Computed values

compound  symmetry  system  functional  remark  result
Ta<sub>5</sub>Si<sub>3</sub>  Fmmm, no. 69  -  HISS  -  electronic DOS in a window of about ±0.4 eV centered on the Fermi energy 0.277 states/eV per atom
V<sub>2</sub>MgO<sub>4</sub>  I4<sub>1</sub>/amd, no. 141  niobium replacing magnesium, 1 of 4 replaced  HSE06 hybrid DFT  not the ground state; doubtful: the cell's symmetry or starting geometry may have kept it from a lower structure  electronic DOS in a window of about ±0.4 eV centered on the Fermi energy 0.081 states/eV per atom
CaIrO3  P6322  Cr substituting for Ir, 1 in 6  AM05  -  electronic DOS in a window of about ±0.4 eV centered on the Fermi energy 0.419 states/eV per atom; electron spin polarization in an energy window around E<sub>F</sub> -23.49 %; total magnetic moment per cell 0.599 μ_B; highest spin moment of any atom 1.603 μ_B
Cs2WClBr5  I4mm  neutral W-on-Br antisite (site 1 of 2), 36-atom cell  r2SCAN+SOC  -  electronic DOS in a window of about ±0.4 eV centered on the Fermi energy 0.539 states/eV per atom
Sn<sub>4</sub>CuAu<sub>2</sub>Co  P2/m, no. 10  -  GAM  -  electronic DOS in a window of about ±0.4 eV centered on the Fermi energy 0.493 states/eV per atom
Zr<sub>2</sub>Al<sub>4</sub>C<sub>5</sub>  R-3m, no. 166  indium replacing aluminum (site 2 of 2), with 8.33% indium  DFT-LDA  -  electronic DOS in a window of about ±0.4 eV centered on the Fermi energy 0.164 states/eV per atom
Ag<sub>2</sub>TeSe<sub>4</sub>  Pbam, no. 55  arsenic replacing selenium (2-fold site), 1 of 16 replaced  DFT-LDA  doubtful: the cells may differ in a second way, such as a distortion that only some of them made, so their differences needn't come from the stated change  electronic DOS in a window of about ±0.4 eV centered on the Fermi energy 0.406 states/eV per atom
Zn<sub>5</sub>Ag<sub>4</sub>  I4/mmm, no. 139  -  HSE06 hybrid DFT  -  electronic DOS in a window of about ±0.4 eV centered on the Fermi energy 0.210 states/eV per atom
WNbO<sub>4</sub>  I4<sub>1</sub>md, no. 109  neutral vacancy on the tungsten sublattice, 36-site supercell  HSE06 hybrid DFT  -  electronic DOS in a window of about ±0.4 eV centered on the Fermi energy 0.191 states/eV per atom
Zn<sub>2</sub>RhLa<sub>6</sub>  P-62m, no. 189  -  r2SCAN+SOC  -  electronic DOS in a window of about ±0.4 eV centered on the Fermi energy 1.197 states/eV per atom
TiWMoAl9  Fmm2  -  HSE06 hybrid DFT  -  electronic DOS in a window of about ±0.4 eV centered on the Fermi energy 0.262 states/eV per atom
GaAu<sub>2</sub>Mn  Fm-3m, no. 225  -  BEEF-vdW  -  electronic DOS in a window of about ±0.4 eV centered on the Fermi energy 0.430 states/eV per atom; electron spin polarization in an energy window around E<sub>F</sub> -21.49 %; highest spin moment of any atom 4.007 μ_B
Sc5Ga2Si  Fmmm  neutral Ga-on-Si antisite, 32-atom cell  HSE06 hybrid DFT  -  electronic DOS in a window of about ±0.4 eV centered on the Fermi energy 0.649 states/eV per atom
Mo<sub>5</sub>Si<sub>3</sub>  C2/c, no. 15  -  rev-vdW-DF2  -  electronic DOS in a window of about ±0.4 eV centered on the Fermi energy 0.638 states/eV per atom
CdI2-type ZrTe<sub>2</sub>  -  yttrium replacing zirconium, 1 of 9 replaced  HSE06+D3(BJ)  -  electronic DOS in a window of about ±0.4 eV centered on the Fermi energy 0.158 states/eV per atom
WO<sub>2</sub>  Fm-3m, no. 225  scandium replacing tungsten, 1 of 8 replaced  DFT (PBEsol)  -  electronic DOS in a window of about ±0.4 eV centered on the Fermi energy 1.044 states/eV per atom
Zr4PtCu  P4/mmm  -  optB88-vdW  -  electronic DOS in a window of about ±0.4 eV centered on the Fermi energy 0.732 states/eV per atom
CoUBa<sub>2</sub>O<sub>6</sub>  Fm-3m, no. 225  -  r2SCAN meta-GGA  doubtful  electronic DOS in a window of about ±0.4 eV centered on the Fermi energy 0.454 states/eV per atom; electron spin polarization in an energy window around E<sub>F</sub> -77.86 %
ZnAgLaSr  Pm, no. 6  -  r2SCAN meta-GGA  -  electronic DOS in a window of about ±0.4 eV centered on the Fermi energy 0.878 states/eV per atom
Hg<sub>5</sub>InCa<sub>10</sub>  Cmme, no. 67  far configuration  LDA (VWN)  -  electronic DOS in a window of about ±0.4 eV centered on the Fermi energy 0.949 states/eV per atom
FeMn<sub>5</sub>Ge<sub>3</sub>  P6<sub>3</sub>/mcm, no. 193  neutral vacancy on the germanium sublattice, 36-site supercell  DFT (PBEsol)  -  electronic DOS in a window of about ±0.4 eV centered on the Fermi energy 0.927 states/eV per atom; electron spin polarization in an energy window around E<sub>F</sub> 3.43 %; total magnetic moment per cell 45.29 μ_B; highest spin moment of any atom 2.325 μ_B
Co3Ga4  R-3m  Ir substituting for Co (11-fold site), 1 in 12  OFR2  -  electronic DOS in a window of about ±0.4 eV centered on the Fermi energy 0.697 states/eV per atom
Ir<sub>4</sub>LaB<sub>4</sub>  P4<sub>2</sub>/n, no. 86  -  MS0  -  electronic DOS in a window of about ±0.4 eV centered on the Fermi energy 0.316 states/eV per atom
SnInPt<sub>2</sub>Ba<sub>2</sub>Ge<sub>4</sub>  P4mm, no. 99  -  rev-vdW-DF2  -  electronic DOS in a window of about ±0.4 eV centered on the Fermi energy 0.358 states/eV per atom